Calculated properties

An O atom (bonded to 3 Ga; 2.94 Å from the defect) at interstitial H (charge -1; as a hydroxyl; nearest metals Ga at 2.4 Å, Ga at 2.5 Å, Ga at 2.6 Å, Ga at 3.1 Å and Ga at 3.2 Å) in amorphous Ga-Zn oxide (Ga:Zn = 5:1) was studied in LAK on r2SCAN geometries (remark: such values missed their lab check; a learned potential made the glass; metals trap two of the electrons; includes a lasting rearrangement of the glass), where its C_Q (e²qQ/h) of ¹⁷O equals 4.48 MHz.

An O atom (bonded to 3 In at 2.00 to 2.04 Å) in amorphous In-Ga oxide (In:Ga = 2:1) (defect-free, quenched sample 8) was studied in LAK on r2SCAN geometries (remark: such values missed their lab check; a learned potential made the glass), where its C_Q (e²qQ/h) of ¹⁷O equals 4.70 MHz.

An O atom (bonded to 2 In and 2 Zn; 3.70 Å from the defect) at interstitial H (charge +1; as a hydroxyl; nearest metals Zn at 2.4 Å, Zn at 2.4 Å, Zn at 2.5 Å, Zn at 2.6 Å and In at 2.8 Å) in amorphous InZnO_x (In/Zn = 1/2) was studied in DFT-r2SCAN (remark: such values missed their lab check; a learned potential made the glass), where its C_Q (e²qQ/h) of ¹⁷O equals -3.30 MHz and its EFG tensor asymmetry equals 0.34.

Within DFT-r2SCAN, an O atom (of a hydroxyl; neighbours In at 2.17 Å (which has 6 O), In at 2.19 Å (6 O), In at 2.34 Å (5 O); H at 0.992 Å; 0.99 Å from the defect) at interstitial H (charge -1; as a hydroxyl; nearest metals In at 2.5 Å, In at 2.6 Å, Ga at 2.6 Å, In at 2.6 Å and In at 2.8 Å) in amorphous In-Ga-Zn oxide (In:Ga:Zn = 3:2:1) (remark: such values missed their lab check; a learned potential made the glass; it may ionize in a larger cell; metals trap two of the electrons, and in HSE06 such forms are almost never as stable as charge +1) is found to have a C_Q (e²qQ/h) of ¹⁷O of -4.35 MHz and an EFG tensor asymmetry of 0.49.

An O atom (bonded to 2 Ga and 1 Zn at 1.83 to 1.90 Å) in amorphous GaZnO_x (Ga/Zn = 2/1) (defect-free, quenched sample 4) was studied in r2SCAN with semicore states (remark: such values missed their lab check; a learned potential made the glass), where its C_Q (e²qQ/h) of ¹⁷O equals 4.88 MHz.

Within DFT-r2SCAN, an O atom (bonded to 1 In and 2 Ga; 2.44 Å from the defect) at interstitial H (charge +1; as a hydroxyl; nearest metals Ga at 2.4 Å, Ga at 2.6 Å, Ga at 2.9 Å, Ga at 2.9 Å and In at 3.1 Å) in amorphous In-Ga oxide (In:Ga = 1:5) (remark: such values missed their lab check; a learned potential made the glass; includes a lasting rearrangement of the glass) is found to have a C_Q (e²qQ/h) of ¹⁷O of 4.55 MHz and an EFG tensor asymmetry of 0.42.

An O atom (bonded to 2 In, 1 Ga and 1 Zn; 2.69 Å from the defect) at an O vacancy holding one H (charge +1; as H on metal; the missing O was bonded to 3 In and 1 Ga; nearest metals In at 2.3 Å, In at 2.4 Å, Ga at 2.4 Å, In at 2.5 Å and Ga at 2.8 Å) in a-InGaZnO (In:Ga:Zn = 2:3:1) was studied in HSE06 on r2SCAN geometries (remark: such values missed their lab check; a learned potential made the glass), where its C_Q (e²qQ/h) of ¹⁷O equals 3.68 MHz.

An O atom (bonded to 2 In and 1 Ga; 2.72 Å from the defect) at an O vacancy holding one H (charge -1; as H on metal; the missing O was bonded to 2 Ga; nearest metals Ga at 1.4 Å, Ga at 1.7 Å, Ga at 2.6 Å, In at 2.9 Å and In at 3.5 Å) in amorphous In-Ga oxide (In:Ga = 1:2) was studied in DFT-r2SCAN (remark: such values missed their lab check; a learned potential made the glass; metals trap two of the electrons, and in HSE06 such forms are almost never as stable as charge +1), where its C_Q (e²qQ/h) of ¹⁷O equals 5.26 MHz and its EFG tensor asymmetry equals 0.39.

An O atom (bonded to 2 In and 1 Zn; 3.80 Å from the defect) at interstitial H (charge +1; as a hydroxyl; nearest metals In at 2.5 Å, Zn at 2.6 Å, In at 2.6 Å, Zn at 2.7 Å and Zn at 2.8 Å) in a-InGaZnO (In:Ga:Zn = 2:1:3) was studied in DFT-r2SCAN (remark: such values missed their lab check; a learned potential made the glass), where its C_Q (e²qQ/h) of ¹⁷O equals 5.72 MHz and its EFG tensor asymmetry equals 0.11.

An O atom (bonded to 1 In and 2 Zn; to 2 In and 2 Zn without the defect; 3.30 Å from the defect) at an O vacancy (charge 0; the missing O was bonded to 2 In and 2 Zn; nearest metals In at 1.7 Å, Zn at 1.7 Å, In at 2.4 Å, Zn at 2.7 Å and Zn at 3.1 Å) in a-InGaZnO (In:Ga:Zn = 5:1:6) was studied in HSE06 on r2SCAN geometries (remark: such values missed their lab check; a learned potential made the glass), where its C_Q (e²qQ/h) of ¹⁷O equals 1.18 MHz.

Within LAK on r2SCAN geometries, an O atom (bonded to 2 In and 2 Zn; 2.76 Å from the defect) at interstitial H (charge -1; as H on metal; nearest metals Zn at 1.7 Å, Zn at 1.8 Å, Zn at 2.8 Å, Zn at 3.1 Å and In at 3.5 Å) in amorphous In-Zn oxide (In:Zn = 1:1) (remark: such values missed their lab check; a learned potential made the glass; usually not the lowest form at this charge) is found to have a C_Q (e²qQ/h) of ¹⁷O of 1.24 MHz.

Within DFT-r2SCAN, an O atom (bonded to 1 In, 1 Ga and 1 Zn; to 2 In, 1 Ga and 1 Zn without the defect; 2.64 Å from the defect) at an O vacancy holding two H (charge 0; as two H on metals; the missing O was bonded to 2 In and 1 Ga; nearest metals In at 1.8 Å, Ga at 2.0 Å, In at 2.9 Å, Zn at 3.1 Å and In at 3.3 Å) in a-InGaZnO (In:Ga:Zn = 3:1:1) (remark: such values missed their lab check; a learned potential made the glass; includes a lasting rearrangement of the glass) is found to have a C_Q (e²qQ/h) of ¹⁷O of 5.39 MHz and an EFG tensor asymmetry of 0.24.

Within LAK on r2SCAN geometries, an O atom (bonded to 1 Ga and 3 Zn at 1.84 to 2.07 Å) in amorphous GaZnO_x (Ga/Zn = 1/2) (defect-free, quenched sample 7) (remark: such values missed their lab check; a learned potential made the glass) is found to have a C_Q (e²qQ/h) of ¹⁷O of 2.75 MHz.

An O atom (bonded to 3 Zn at 1.88 to 1.90 Å) in amorphous GaZnO_x (Ga/Zn = 1/5) (defect-free, quenched sample 5) was studied in r2SCAN with semicore states (remark: such values missed their lab check; a learned potential made the glass), where its C_Q (e²qQ/h) of ¹⁷O equals 3.80 MHz.

Within LAK on r2SCAN geometries, an O atom (bonded to 3 In and 1 Zn; 3.93 Å from the defect) at interstitial H (charge +1; as a hydroxyl; nearest metals In at 2.6 Å, In at 2.6 Å, In at 2.6 Å, In at 2.7 Å and Zn at 2.8 Å) in amorphous In-Zn oxide (In:Zn = 2:1) (remark: such values missed their lab check; a learned potential made the glass; includes a lasting rearrangement of the glass) is found to have a C_Q (e²qQ/h) of ¹⁷O of 3.77 MHz.

An O atom (bonded to 4 Zn; 3.06 Å from the defect) at an O vacancy holding one H (charge -1; as H on metal; the missing O was bonded to 1 In, 1 Ga and 2 Zn; nearest metals Zn at 1.5 Å, Ga at 1.7 Å, Zn at 2.0 Å, In at 2.6 Å and Ga at 3.5 Å) in a-InGaZnO (In:Ga:Zn = 1:3:6) was studied in HSE06 on r2SCAN geometries (remark: such values missed their lab check; a learned potential made the glass; metals trap two of the electrons, and in HSE06 such forms are almost never as stable as charge +1), where its C_Q (e²qQ/h) of ¹⁷O equals -0.85 MHz.

An O atom (bonded to 4 In and 1 Zn; 3.44 Å from the defect) at two interstitial H from a split H2 (charge 0; as one H on metal and a hydroxyl; the metals nearest to either H are Zn at 1.7 Å, Zn at 2.0 Å, In at 2.5 Å, In at 2.6 Å and In at 2.6 Å) in a-InGaZnO (In:Ga:Zn = 5:1:3) was studied in DFT-r2SCAN (remark: such values missed their lab check; a learned potential made the glass), where its C_Q (e²qQ/h) of ¹⁷O equals 3.25 MHz and its EFG tensor asymmetry equals 0.34.

An O atom (bonded to 4 In at 2.13 to 2.28 Å) (the lower in coupling of 2 such) in a-In$_{2}$O$_{3}$ (defect-free, quenched sample 7) was studied in LAK on r2SCAN geometries (remark: such values missed their lab check; a learned potential made the glass), where its C_Q (e²qQ/h) of ¹⁷O equals -2.15 MHz.

Within LAK on r2SCAN geometries, an O atom (bonded to 3 In and 1 Zn; 2.56 Å from the defect) at an O vacancy with one H 3.6 Å away (charge -1; as H on metal; the missing O was bonded to 2 In and 1 Ga; the metals nearest to the vacant site are Zn at 1.5 Å, In at 1.9 Å, Zn at 2.1 Å, Zn at 2.6 Å and Ga at 3.0 Å) in non-crystalline InGaZnO$_{4}$ formed by cooling at 270 kelvin per picosecond (remark: such values missed their lab check; a learned potential made the glass; metals trap two of the electrons, and in HSE06 such forms are almost never as stable as charge +1; includes a lasting rearrangement of the glass) is found to have a C_Q (e²qQ/h) of ¹⁷O of 1.41 MHz.

An O atom (bonded to 4 Zn at 1.91 to 2.11 Å) in amorphous InZnO_x (In/Zn = 1/5) (defect-free, quenched sample 4) was studied in LAK on r2SCAN geometries (remark: such values missed their lab check; a learned potential made the glass), where its C_Q (e²qQ/h) of ¹⁷O equals 3.58 MHz.

An O atom (bonded to 3 In and 1 Ga; 3.09 Å from the defect) at interstitial H (charge +1; as a hydroxyl; nearest metals Ga at 2.4 Å, In at 2.6 Å, In at 2.7 Å, In at 2.8 Å and In at 3.1 Å) in amorphous InGaO_x (In/Ga = 3/1) was studied in LAK on r2SCAN geometries (remark: such values missed their lab check; a learned potential made the glass), where its C_Q (e²qQ/h) of ¹⁷O equals -1.76 MHz.

Within HSE06 on r2SCAN geometries, an O atom (bonded to 1 In, 2 Ga and 1 Zn; 3.18 Å from the defect) at an O vacancy (charge +2; the missing O was bonded to 1 In and 2 Ga; nearest metals Ga at 2.0 Å, In at 2.4 Å, Ga at 3.0 Å, Ga at 3.1 Å and Ga at 3.2 Å) in a-InGaZnO (In:Ga:Zn = 1:2:1) (remark: such values missed their lab check; a learned potential made the glass) is found to have a C_Q (e²qQ/h) of ¹⁷O of 2.56 MHz.

Within LAK on r2SCAN geometries, an O atom (bonded to 2 In and 2 Ga at 1.87 to 2.21 Å) in a-InGaZnO (In:Ga:Zn = 1:4:1) (defect-free, quenched sample 7) (remark: such values missed their lab check; a learned potential made the glass) is found to have a C_Q (e²qQ/h) of ¹⁷O of -2.81 MHz.

An O atom (neighbours Zn at 2.01 Å (which has 4 O), In at 2.15 Å (6 O), In at 2.16 Å (6 O), In at 2.18 Å (5 O); 2.27 Å from the defect) at an O vacancy holding one H (charge +1; as H on metal; the missing O was bonded to 3 In and 1 Zn; nearest metals In at 2.0 Å, Zn at 2.0 Å, In at 2.3 Å, In at 2.4 Å and Ga at 3.2 Å) in a-InGaZnO (In:Ga:Zn = 2:1:1) was studied in HSE06 on r2SCAN geometries (remark: such values missed their lab check; a learned potential made the glass), where its C_Q (e²qQ/h) of ¹⁷O equals -2.75 MHz and its EFG tensor asymmetry equals 0.16.